DFT results

HfZr5Au2Ag (Fmm2, orthorhombic) / r²SCAN / mean atomic volume: 21.0 Å³ per atom
Ti2Cu (I4/mmm, tetragonal), (100) surface plane, 7.2 Å thin film / GGA-PBEsol / surface energy per unit area: 2.32 J/m^2
α-Sn (Fd-3m, cubic), (110) surface plane, film thickness: 11.6 Å, termination: H / PW91 / IP: 4.52 eV
W2MoN3 (P-6m2, hexagonal), neutral tungsten vacancy, pure-element reservoirs, 24-atom supercell / LDA / formation energy E_f: -0.99 eV